[DFT-r2SCAN] Zn3AuPtRhZr3 (P-6, #174): density of electronic states at ε_F = 0.49 per eV per atom
[DFT-r2SCAN] Au4Ag2Ca3 (C2/m, #12): shear modulus = 16.8 GPa, Young's modulus (Y) = 46.3 GPa, Poisson's ratio = 0.38, mass density = 9.13 g/cm3, bulk modulus of elasticity = 56.9 GPa, elastic anisotropy (universal index) = 1.3
[r2SCAN+rVV10] RbCmPo2 (R-3m, #166): electron band mass = 0.68 mₑ
[DFT-r2SCAN] GeV4Se4S4 (F-43m, #216): stiffness coefficient c11 = 91.9 GPa, stiffness coefficient c12 = 33.1 GPa, stiffness coefficient c44 = 44.8 GPa
[r2SCAN+U] ScCoF5 (C2/c, #15): effective hole mass parallel to a = 37 mₑ
[r2SCAN+rVV10] NpNaSe2 (R-3m, #166): m_e* (∥ ab) = 0.34 mₑ, electron effective mass along c = 0.64 mₑ
[DFT-r2SCAN] Cu2Au6Zn (C2/m): mean Bader basin volume V_Bader of Cu = 11.4 Å³, mean Bader basin volume V_Bader of Au = 18.1 Å³, mean Bader basin volume V_Bader of Zn = 11.1 Å³
[r2SCAN+rVV10] C14H32Gd2O28 (P-1, #2): Weiss temperature = -0.14 K